{"formula": "cubic SrTiO3", "sg": "Pm-3m", "case": "Fe on Sr's site", "xc": "DD-RSH-CAM", "d_min(Fe–O), q = +2 [angstrom]": 1.94, "Fe displacement from the ideal lattice site, charge state +2 [angstrom]": 1.05, "d_min(Fe–O), q = +1 [angstrom]": 1.93, "Fe displacement from the ideal lattice site, charge state +1 [angstrom]": 1.03, "d_min(Fe–O), q = 0 [angstrom]": 2.11, "Fe displacement from the ideal lattice site, charge state 0 [angstrom]": 0.83}
{"formula": "Zn and Ti co-doped wurtzite GaN (8.33% and 8.33% of cation sites, respectively)", "case": "(0001) film, 0% biaxial strain, one Ga40Zn4Ti4N48 SQS, single-domain", "xc": "LDA", "remark": "not checked against measurements", "piezoelectric coefficient e33 [C m⁻²]": 0.95, "piezoelectric coefficient e31 [C m⁻²]": -0.46, "piezoelectric coefficient e15 [C m⁻²]": -0.27, "e31,f [C m⁻²]": -0.75}
{"formula": "Zr5AgIn3 intermetallic", "sg": "#193", "case": "cell and coordinates from the r²SCAN meta-GGA", "xc": "HSE06 + Boltzmann transport with a constant mean free path", "remark": "the same calculation in r2SCAN missed its lab check; so anisotropic that a polycrystal's value can lie far from the mean", "Hall carrier concentration nH at 295 K (from the magnitude of the mean RH) [×10²² cm⁻³]": 4.45, "Hall mobility at 295 K normalized to a 1 nm mean free path [cm2/V·s]": 0.742}
{"formula": "titanium nitride TiN", "sg": "#225", "case": "substitutional cobalt impurity at the titanium site (CoTi), chemical-potential range limited by precipitation of the pure elements or by vacancies forming spontaneously, without other compounds as competing phases", "xc": "RPBE on r2SCAN geometries", "remark": "not checked against measurements", "dissolution energy of Co from bulk Co (Ti-rich) [eV]": 2.89, "dissolution energy of Co from bulk Co (N-rich) [eV]": 1.13}
{"formula": "gas-phase electron-impact dissociative ionization ClCO + e⁻ → Cl⁺ + CO + 2e⁻", "xc": "CCSD(T)//ωB97X-D3(BJ)", "remark": "not checked against measurements", "0 K thermochemical threshold energy [eV]": 13.11}
{"formula": "reactant adduct of the vapor-phase abstraction step AlH(CH3)2 + OH → AlH(CH2)(CH3) + H2O", "case": "doublet spin state", "xc": "PBE0-D3(BJ)//ωB97X-D3(BJ)", "remark": "not checked against measurements", "H − H(separated reactants) at 298 K [kJ/mol]": -218.4}
{"formula": "calcium fluoride CaF2", "sg": "#225", "case": "fluorite structure, (001)[110] shear, other stress components relaxed", "xc": "r²SCAN", "remark": "past the first instability in r2SCAN", "volumetric strain at a shear strain of 21% [%]": 1.9, "volumetric strain at a shear strain of 24.5% [%]": 2.7, "volumetric strain at a shear strain of 26.1% [%]": 3.2, "volumetric strain at a shear strain of 28% [%]": 3.8, "volumetric strain at a shear strain of 31.5% [%]": 5.3}
{"formula": "Hf(CH3)Cp adsorbed on Hf/N-terminated HfN(100)", "xc": "r2SCAN+rVV10//rev-vdW-DF2", "remark": "the same calculation in rev-vdW-DF2 missed its lab check; the program warned about an electronic state", "ΔEf (vs. Hf(s), CH4(g), H2(g)) [eV]": 4.70}
{"formula": "*CH2CH2I → *CH2ICH + *H over Mo(110)", "xc": "harmonic transition-state theory on r2SCAN+rVV10//rev-vdW-DF2", "remark": "the same calculation in rev-vdW-DF2 missed its lab check on barriers; a reactant or product has no intact minimum", "log₁₀ of the forward rate constant kf (s⁻¹) at 200 °C": 9.0, "log₁₀ of the forward rate constant kf (s⁻¹) at 300 °C": 9.8, "log₁₀ of the forward rate constant kf (s⁻¹) at 400 °C": 10.3}
{"formula": "a-In–Ga–Zn–O with cation ratio In:Ga:Zn = 1:4:1", "case": "Ga atom (bonded to 4 O; 2.45 Å from the defect) at interstitial H (charge +1; as a hydroxyl; nearest metals In at 2.4 Å, Ga at 2.5 Å, Ga at 2.6 Å, Ga at 2.8 Å and Ga at 3.0 Å)", "xc": "r²SCAN", "remark": "not checked against measurements; a learned potential made the glass; without the cell's charged background, about 0.2 eV higher per unit of positive charge; with the core hole its sign may differ", "Ga 1s binding energy shift without final-state effects, relative to the Ga average in the defect-free film [eV]": 0.14, "initial-state gallium 1s core-electron binding energy minus that of the same atom without the defect [eV]": 0.41}
{"formula": "the gas-phase dissociative ionization e⁻ + ZrCl4(C2H4) → ZrCl3(C2H4) + Cl⁺ + 2 e⁻", "xc": "PBE0-D3(BJ)//ωB97X-D3(BJ)", "remark": "not checked against measurements", "0 K thermochemical threshold energy [eV]": 16.84}
{"formula": "wurtzite GaN with Mg on 25% of the cation sites and Ta on 12.5% of the cation sites", "case": "stress-free, one quasi-random Ga30Mg12Ta6N48 cell", "xc": "GGA-PBEsol", "remark": "not checked against measurements", "a-axis lattice constant [angstrom]": 3.265, "unit-cell dimension along the c axis [angstrom]": 5.228}
{"formula": "clean C54-TiSi2(001)", "case": "full inhibitor layer of butanethiol (bound by BuSH → C4H9S* + H*), A = 1.57 nm², θ = 5.1 molecules nm⁻²", "xc": "RPBE//r2SCAN+rVV10", "remark": "r2SCAN+rVV10 missed its lab check on layers' densities and losses; the slab has a lower form", "mean reaction energy per molecule [eV]": -0.41, "reaction energy of putting back the most weakly held molecule [eV]": 0.33}
{"formula": "methylated amorphous SiO2 (a model of SiOCH), with 2.8 Si-CH3 and 1.4 OH per nm², carrying the product of Ru(chd)(CO)3 → Ru(chd)(CO)2* + CO", "case": "H2 adsorbed, 1.45 nm² cell", "xc": "transition-state theory on HSE06-D3(BJ)//r2SCAN+rVV10", "remark": "not checked against measurements; one patch of a glass that a learned potential made; the slab may have a lower form", "Arrhenius parameter Ea of molecular desorption at 250 °C [eV]": 0.01, "log10 of the molecular desorption rate constant in s⁻¹ at 150 °C": 12.0, "log10 of the molecular desorption rate constant in s⁻¹ at 250 °C": 12.1, "log10 of the molecular desorption rate constant in s⁻¹ at 350 °C": 12.1, "log10 of the molecular desorption rate constant in s⁻¹ at 450 °C": 12.1}
{"formula": "the gas-phase ion-pair formation e⁻ + InH2(PH3) → InH2⁻ + PH3⁺ + e⁻", "xc": "PBE0-D3(BJ)//ωB97X-D3(BJ)", "remark": "not checked against measurements", "0 K thermochemical threshold energy [eV]": 8.79}
{"formula": "a-In–Ga–Zn–O with cation ratio In:Ga:Zn = 3:2:1", "case": "In atom (bonded to 6 O; 2.71 Å from the defect) at an O vacancy holding two H (charge +2; as one H on metal and a hydroxyl; the missing O was bonded to 2 In and 1 Zn; nearest metals In at 1.9 Å, Zn at 2.3 Å, In at 2.6 Å, Ga at 2.9 Å and Ga at 3.3 Å)", "xc": "r²SCAN", "remark": "such values missed their lab check, which had only other elements; a learned potential made the glass", "¹¹⁵In quadrupolar coupling constant C_Q [MHz]": -298, "EFG asymmetry parameter η": 0.50}
{"formula": "monoclinic (P21/c) ZrO2 with La on 3.12% of the cation sites, Ga on 3.12% of the cation sites and compensating vacancies on 1.56% of the O sites", "case": "stress-free, one quasi-random Zr30LaGaO63 cell", "xc": "GGA-PBEsol", "remark": "not checked against measurements", "shortest cell edge in the pseudocubic setting [angstrom]": 5.136, "intermediate pseudocubic lattice constant [angstrom]": 5.204, "long-axis lattice parameter of the pseudocubic cell [angstrom]": 5.313}
{"formula": "cubic CdS", "sg": "#216", "case": "copper interstitial defect (Cu_i)", "xc": "HSE", "d_min(Cu–S), q = +1 [angstrom]": 2.33}
{"formula": "α-Al2O3", "sg": "#167", "case": "oxygen vacancy adjacent to a substitutional magnesium impurity at the aluminum site (VO–MgAl), charge state 0, total spin 1/2, approximate point group C1", "xc": "PBEsol on HSE06 geometries", "spin population summed over all Al atoms [electrons]": 0.50, "spin population summed over all Mg atoms [electrons]": 0.17, "spin population summed over all O atoms [electrons]": 0.33}
{"formula": "ligand substitution [Zr(OH)2(H2O)6]²⁺ + C2H2O4 ⇄ [Zr(C2O4)(H2O)6]²⁺ + 2 H2O in aqueous medium", "case": "ligand, in any protonation state: oxalate", "xc": "r2SCAN-D4/SMD//B3LYP-D4 with no outer waters", "remark": "not checked against measurements, and ωB97M-V/SMD's mean absolute error on binding constants is 8.1 log units", "log10 equilibrium constant (25 °C)": 9.8}
{"formula": "hydroxylated m-ZrO2(-111) slab carrying 4.5 bridging OH per nm²", "case": "reaction O-H* + HfCp(OMe)3 → O-Hf(C5H5)(OMe)2* + MeOH (HfCp(OMe)3 = (cyclopentadienyl)trimethoxohafnium), 1.33 nm² supercell", "xc": "HSE06-D3(BJ)//r2SCAN+rVV10", "remark": "not checked against measurements", "reaction energy to the adsorbed products, relative to the separated reactants [eV]": -3.38, "net reaction energy with reactants and products at infinite separation [eV]": -2.84, "energy required to desorb the gaseous product [eV]": 0.53}
{"formula": "decomposition of adsorbed SiBr2Cl to adsorbed SiBrCl and adsorbed Br on silicon-terminated TiSi(210) (indexed with b < c < a)", "xc": "optB88-vdW//rev-vdW-DF2", "remark": "not checked against measurements", "reaction energy for separately adsorbed reactants and products [eV]": -0.16}
{"formula": "SiO2 on Si(001) under 1.5% biaxial tension", "case": "O atom (bonded to 2 Si at 1.61 to 1.68 Å with an angle of 131°; 3.1 Å from the defect's centre; 1.4 Å into the amorphous SiO2 from the interface) at a Si dangling bond (backed by three Si, a centre of the Pb family) (charge -1; 0.7 Å into the Si from the interface) in a stack", "xc": "PBEsol ΔSCF on HSE06 geometries", "remark": "atoms' shifts narrowly missed their lab check; one small model of the interface", "O 1s chemical shift from the average binding energy in the bulk-like region of the amorphous SiO2 in the absence of the defect [eV]": -1.50, "initial-state term of the O 1s XPS chemical shift, measured from the mean peak position within the amorphous SiO2 layer of the model without the defect [eV]": -0.59, "total minus initial-state O 1s BE shift, both measured from the mean line inside the amorphous SiO2 with the defect absent [eV]": -0.91}
{"formula": "Si–N bond-breaking reaction between H3PO4 and Si(NHSiH3)2(NH2)-NH2 (silicon nitride in the cluster approximation) under aqueous conditions", "case": "3 additional explicit water molecules, 1 M etchant, associative mechanism", "xc": "ωB97M-V/C-PCM//B3LYP-D4", "remark": "this method missed its lab check", "relative Gibbs energy of the pre-reactive complex (25 °C, separated reactants as zero) [kJ/mol]": 5.8, "G(TS1) − G(separated reactants) for Si–O bond formation with H transfer at 25 °C [kJ/mol]": 25.4, "Gibbs free energy of the intermediate (adduct) relative to the separated reactants at 25 °C [kJ/mol]": -36.5, "Gibbs energy at 25 °C of the second transition state, where the silicon–nitrogen bond breaks, referenced to infinitely separated reactants [kJ/mol]": -28.5, "Gibbs free energy of the product complex relative to the separated reactants at 25 °C [kJ/mol]": -104.9}
{"formula": "gas-phase reaction Al(tBu)3 + NH3 → Al(tBu)2(NH2) + isobutane", "xc": "CCSD(T)//PBE0-D3(BJ)", "remark": "not checked against measurements; the barrier from the reactants' complex may be much higher", "apparent enthalpy barrier of the single step at 298 K, relative to infinitely separated reactants [kJ/mol]": 9.0}
{"formula": "lutetium-doped wurtzite AlN (50% of cation sites)", "case": "zero pressure, one Al24Lu24N48 SQS", "xc": "GGA-PBEsol", "remark": "not checked against measurements", "a-axis lattice constant [angstrom]": 3.446, "unit-cell dimension along the c axis [angstrom]": 5.061}
{"formula": "the gas-phase dissociative electron attachment e⁻ + Rh(allyl)(CO) → Rh(CO) + allyl⁻", "xc": "B2GP-PLYP-D3(BJ)//ωB97X-D3(BJ)", "remark": "not checked against measurements", "0 K thermochemical threshold energy [eV]": 2.60}
{"formula": "amorphous In-Ga-Zn oxide (In:Ga:Zn = 1:1:4)", "case": "O atom (neighbours Zn at 1.91 Å (which has 4 O), Zn at 1.93 Å (4 O), Zn at 2.02 Å (3 O), Zn at 2.14 Å (3 O); 2.83 Å from the defect) at an O vacancy (charge 0; the missing O was bonded to 4 Zn; nearest metals Zn at 1.7 Å, Zn at 1.9 Å, Zn at 1.9 Å, Zn at 3.0 Å and In at 3.4 Å)", "xc": "LAK ΔSCF on r2SCAN geometries", "remark": "not checked against measurements; a learned potential made the glass", "O 1s core-level shift (CLS) from the mean O binding energy in the pristine film [eV]": -0.50}
{"formula": "short-circuited metal-ferroelectric-metal stack of orthorhombic Pca2_1 Hf0.5Zr0.5O2(001) with VO2-terminated SrVO3(001) on both sides", "case": "8 cation planes thick, ordered alloy, cubic perovskite SrVO3 strained to fit the film, abrupt single-domain model, polarization counted from cubic fluorite", "xc": "r2SCAN+rVV10", "remark": "not checked against measurements; the electrode is strained by up to 6.8%; an electrode reconstructed", "fraction of the bulk out-of-plane polarization retained at the center of the film [%]": 104}
{"formula": "a 6-atom Mo cluster on monolayer MoS2", "case": "unreacted with the surface", "xc": "r2SCAN+rVV10", "remark": "this method missed its lab check", "energy of the heaped or upright form less the flat-lying form [eV]": -2.48}
{"formula": "a-HfO2 (6.7 OH/nm²)", "case": "reaction MoCl5 → MoCl4* + Cl* at a full inhibitor layer of aniline (bound by aniline + OH* → C6H6N* + H2O; 4.2 per nm²), less one molecule per cell,, 1.19 nm² periodic slab, gas held at 10 Pa", "xc": "transition-state theory on HSE06-D3(BJ)//r2SCAN+rVV10", "remark": "not checked against measurements; from a constrained structure, not a true saddle; in the adsorbed product the ligand only bridges to the surface; one patch of a glass that a learned potential made; the product can fall back, so it assumes a further step that takes 1 s; with estimated vibrations", "log10 of the net turnover frequency in s⁻¹ at 250 °C, neglecting competing reactions": -3.8, "log10 of the net turnover frequency in s⁻¹ at 400 °C, neglecting competing reactions": -3.4, "log10 of the net turnover frequency in s⁻¹ at 550 °C, neglecting competing reactions": -5.2}
{"formula": "rutile cell of 8 TiO2 formula units with 2 Ti replaced with La and 1 O atom removed", "case": "(110) epilayer, -2% biaxial strain, most stable atomic arrangement identified, sp. gr. P1", "xc": "LDA", "remark": "not checked against measurements; the rutile cell is probably only metastable; the rutile cell is partly reconstructed; for one orientation of the dopants", "strain energy E_strain relative to the zero-stress cell [meV per formula unit]": 14.6, "in-plane stress (σxx + σyy)/2 (tensile positive) [GPa]": -3.2}